Computed values

NaNbSe2 in No. 194, (0001) surface by r²SCAN+rVV10 (remark: may be polar) → surface energy per unit area 1.1 J/m²
Zr7Sn16TcO47F in No. 8, (11-1) surface by r²SCAN → surface energy per unit area 1.2 J/m²
Rb3BAs2 in Immm, (001) surface by r²SCAN+rVV10 → surface energy per unit area 0.2 J/m²
Ruddlesden-Popper Sr3Fe2O6 in I4/mmm, (001) surface by r²SCAN+U → surface energy per unit area 0.8 J/m²
LuAlO3 in Pnma, (112) surface by r²SCAN → surface energy per unit area 1.7 J/m²
Ba40MoCBi15O15 in No. 8, (121) surface by r²SCAN+rVV10 (remark: perhaps lowered by a distortion) → surface energy per unit area 0.5 J/m²
chalcopyrite CuAlS2 in I-42d, (110) surface by r²SCAN → surface energy per unit area 0.6 J/m²
Bi2Fe4O9 in Pbam, (001) surface by r²SCAN → surface energy per unit area 1.0 J/m²
Ru2Si in P-62m, (11-21) surface by r²SCAN → surface energy per unit area 2.1 J/m²
La2ZnP4 in No. 4, (101) surface by r²SCAN → surface energy per unit area 0.8 J/m²
GaBAs2 in Pna21, (110) surface by r²SCAN → surface energy per unit area 0.8 J/m²
Hf5Ir3B in No. 193, (20-21) surface by GGA-PBEsol → surface energy per unit area 2.2 J/m²
ZnBeO2 in No. 33, (110) surface by r²SCAN → surface energy per unit area 1.3 J/m²
ordered LiGa0.5Al0.5Te2 in No. 82, (101) surface by r²SCAN+rVV10 → surface energy per unit area 0.5 J/m²
CdIn2Se2S2 in No. 216, (310) surface by r²SCAN → surface energy per unit area 0.5 J/m²
ordered Hf0.5Ti0.5Al in No. 139, (001) surface by r²SCAN → surface energy per unit area 2.1 J/m²
ScNi4Si in No. 194, (10-11) surface, no spin by r²SCAN → surface energy per unit area 1.9 J/m²
NdBO3 in No. 62, (102) surface by r²SCAN → surface energy per unit area 0.9 J/m²
ZrSiTe in No. 129, (001) surface by r²SCAN+rVV10 → surface energy per unit area 0.2 J/m²
inverse Heusler Fe2CoGe, (111) surface by r²SCAN → surface energy per unit area 2.0 J/m²
NaBa2SrCdAsS3 in No. 160, (11-20) surface by r²SCAN → surface energy per unit area 0.7 J/m²
geikielite (MgTiO3) in R-3, (0001) surface by r²SCAN → surface energy per unit area 1.2 J/m²
Ca2SiS4 in Pnma, (011) surface by r²SCAN → surface energy per unit area 0.6 J/m²
Sc2ON in No. 194, (10-12) surface by r²SCAN → surface energy per unit area 1.6 J/m²
InGaSb2 in I-42d, (116) surface by r²SCAN → surface energy per unit area 0.6 J/m²
stannite Cu2CdSiTe4, (102) surface by r²SCAN+rVV10 → surface energy per unit area 0.5 J/m²
Sr12Ga8Al6O32Te in I-4, (100) surface by r²SCAN → surface energy per unit area 0.9 J/m²
Cs2Zn3Se4 in No. 72, (112) surface by r²SCAN+rVV10 → surface energy per unit area 0.4 J/m²
Sr3La2Te2O12 in No. 14, (11-1) surface by r²SCAN (remark: perhaps lowered by a distortion) → surface energy per unit area 0.9 J/m²
Cs2PdTl2 in I4/mmm, (101) surface by r²SCAN+rVV10 (remark: perhaps lowered by a distortion) → surface energy per unit area 0.3 J/m²
ordered LiMg0.25Cd0.5Zn0.25TeBr in No. 26, (140) surface by r²SCAN → surface energy per unit area 0.2 J/m²
Ir2ReO6 in P42/mnm, (110) surface by r²SCAN → surface energy per unit area 1.5 J/m²